* Pt2FeTi in P4/mmm, tetragonal, substitutional ruthenium on the iron site, sublattice concentration 1/8: GGA-PBEsol substitutional energy 0.07 eV
* Tl3OAt in P6_3/mmc, hexagonal: GGA-PBEsol theoretical bandgap energy 0.90 eV
* AlGaInP3 in Cc, monoclinic, neutral phosphorus-on-aluminum antisite, 36-atom supercell, elemental reference states: PBEsol+D3 (remark: doubtful: it includes the strain energy of another functional's geometry) formation energy 2.87 eV
* ordered In0.25Al0.75P in R3m, rhombohedral, substitutional cadmium on the indium site, sublattice concentration 1/4: LDA (remark: doubtful: it includes the strain energy of another functional's geometry) substitutional energy 0.91 eV
* Zr2In9 in P-3, neutral Zr vacancy, 33-atom cell: mBEEF DOS near E_F (about ±0.4 eV) 0.395 states/eV per atom
* ordered Cd0.2Hg0.4Zn0.4Se in F222, orthorhombic, substitutional arsenic on the selenium site (next to 2 Hg and 2 Zn), sublattice concentration 1/15: PBEsol+D3(BJ) (remark: doubtful: it includes the strain energy of another functional's geometry) substitutional energy 1.63 eV
* La2TaN3O in Immm: MACE-MPA-0 (machine-learned potential) lowest Γ-point phonon frequency excluding acoustic modes (imaginary reported as negative) -92.73 cm-1
* LaAuS2 in R-3m, (10-10) surface, 7.7 Å film: HSE ionisation energy 4.67 eV
* Ni3Cu2Ga in P-3m1, (11-20) surface, 7.9 Å film: HSE (remark: doubtful) work function 4.70 eV
* NbScSi in I4/mmm, tetragonal: GGA-PBEsol DOS near E_F (about ±0.4 eV) 0.873 states/eV per atom
* Mo6Nb in R-3m, rhombohedral: LDA DOS near E_F (about ±0.2 eV) 0.532 states/eV per atom
* GaCo3, (100) film, thickness ~7 Å, Sn replacing the outermost Ga atoms: v2-sregTM net magnetization 1.13 μB per atom